Simulation summary

diffusion of the Co vacancy along the coincidence interface of B20 CoSi(001) with Ti(0001), 6:15 coincidence cell, rotation angle 0°, Ti strained by 3.4% and -0.5%
functional: GGA-PBEsol
remark: the same calculation in r2SCAN missed its lab check; an idealized interface; metastable, as the host can rebuild around the defect; not relaxed in its magnetic state; the saddle's electronic state is unsure; the interface was relaxed in a higher electronic state
migration barrier in the easiest direction minus the bulk's: -0.69 eV
migration barrier in the easiest direction minus the bulk's, plus the segregation energy: -1.10 eV